CsNa4LiBi2 (P3m1) / B1WC (remark: doubtful: it includes the strain energy of another functional's geometry) / excess enthalpy over a mechanical mixture of P3m1 CsNa5Bi2 and P3m1 CsLi5Bi2: 25.40 meV atom⁻¹